Relaxed structures from a DFT study of the aqueous cleavage of the Al-N bond of Al(OH)2(H2O)-NHAl(OH)2(H2O) (a cluster model of AlN) by water (helped by NH3); 3 further explicit waters, hydrolysis

They can include metastable forms and fragments. Learned potentials proposed many of the starting structures.

The products' complex (2 Al, 20 H, 2 N and 10 O atoms, singlet), relaxed in B3LYP-D4 in a continuum of water:
34
pbc="F F F"
O 0.478 3.924 0.502
Al 0.12 2.247 0.024
O -0.276 1.025 1.262
O 0.048 1.715 -1.693
N -1.861 2.755 -0.102
Al 1.923 -1.947 0.199
O 0.48 -2.609 -0.608
O 1.403 -1.163 1.692
O 3.157 -3.189 0.38
O -1.628 -2.995 1.164
N -1.304 -0.703 -1.606
O -2.497 -0.335 1.004
O 2.641 -0.588 -0.681
O 2.085 1.806 0.041
H 1.409 4.152 0.621
H 0.377 0.309 1.43
H -0.797 0.215 -1.729
H 0.895 1.518 -2.116
H -2.451 1.967 -0.383
H 0.614 -3.355 -1.209
H 0.918 -1.709 2.325
H -2.025 3.501 -0.782
H 2.874 -4.056 0.697
H -2.002 -2.087 1.186
H -0.864 -2.914 0.547
H -1.766 -0.977 -2.476
H -2.002 -0.589 -0.852
H -0.621 -1.443 -1.308
H -1.677 0.235 1.169
H -3.227 0.086 1.481
H 2.933 -0.705 -1.594
H -2.232 3.09 0.791
H 2.331 0.859 -0.254
H 2.545 1.962 0.879

A reactant or product on its own (11 H, 1 N and 4 O atoms, singlet), relaxed in B3LYP-D4 in a continuum of water:
16
pbc="F F F"
N -1.318 -1.034 -0.686
O 0.637 -0.985 3.128
O -1.278 1.786 -1.452
O 0.942 -0.852 0.514
O 1.177 1.632 -0.256
H -1.488 -0.081 -1.059
H -0.31 -1.027 -0.16
H -1.323 -1.704 -1.461
H -1.174 1.963 -2.399
H 1.069 -0.195 3.484
H -2.07 -1.284 -0.037
H -0.357 1.804 -1.082
H 1.931 1.717 -0.859
H 1.61 -1.46 0.164
H 1.166 0.656 0.03
H 0.786 -0.936 2.13
